According to DFT (PBEsol), tetragonal FeRuCu2O8 (#82) (keeping the FeRuAg2O8 lattice) has a density of states within about 0.4 eV of the Fermi energy of 0.431 states/eV per atom, a spin polarisation near the Fermi level of 26.56 % and a largest on-site spin moment of 0.933 μ_B.
According to DFT (PBEsol), cubic LaAlO3 (Pm-3m) has a lowest optical phonon frequency at Γ (imaginary shown as negative) of 150.8 cm^-1.